{"compound": "OH-terminated amorphous SiO2 (4.1 OH nm⁻²)", "system": "Cl atom (in Cl2Si; bonded to Si; one of 2 alike) of reacted SiCl2 (inserted into a surface Si-O bond), coverage 0.69 per nm²", "method": "r2SCAN on r2SCAN+rVV10 geometries", "remark": "one small patch, and a learned potential made the glass; the surface is metastable, as it has a lower form; other products may be lower", "atoms-in-molecules (AIM) charge on Cl in the ground state [e]": -0.73, "Bader charge on Cl in the core-hole state, including the charge of the hole [e]": 0.02, "adsorbate's uptake of Bader electrons in response to core ionisation (overstates the charge transfer)": 0.46, "range (max − min) of Cl 2p3/2 shifts over like atoms in the initial-state approximation [eV]": 0.05}